{"formula": "Sr3Pd4Sb4", "sg": "Pmmm, #47", "case": "Sr_i[0], 33-site supercell", "xc": "r²SCAN", "remark": "doubtful: the result may have an error that comes from the set-up or the analysis", "largest shift of a host atom [Å]": 2.537}